rev-vdW-DF2 predicts that the elementary step Ni(CH3)Cl* + H* → NiCl* + CH4* on Al/Ni-terminated NiAl(110) (remark: the saddle is only one stage's, and another may be higher; DFT didn't follow the whole path) has a length of the breaking Ni-C bond in the transition state of 1.99 angstrom, a C-H separation at the saddle point for the nascent bond of 1.68 angstrom, a magnitude of the imaginary frequency at the transition state in the rigid-slab approximation of 397 1/cm, a q_Bader(ads) at the TS of -0.92 e and a ΔZPE‡ (forward) of 0.02 eV.